Simulation summary

orthorhombic Mg₆SiSnGe (Imm2), under biaxial strain of +0.8% in the (010) plane by PBEsol (remark: doubtful: the gap is so narrow that the bands may be crossed or inverted) => computed smallest direct gap 0.179 eV
monoclinic KNaH₄N₂ (Pm), at 3 gigapascals by GW (G0W0@PBEsol) => computed smallest direct gap 4.501 eV
MgCdGe2P4 (I-4), +1.2% biaxial strain in the (001) plane by PBEsol => computed smallest direct gap 1.224 eV
monoclinic Sc₂MgCdIn₂O₈ (Pm) by HSE03 => computed smallest direct gap 3.015 eV